{"compound": "Sr2Ca3Zn2", "space_group": "C2/m", "method": "r2SCAN", "quadrupole coupling size (Zn) [MHz]": 5.78, "highest NQR line (Zn) [MHz]": 1.70}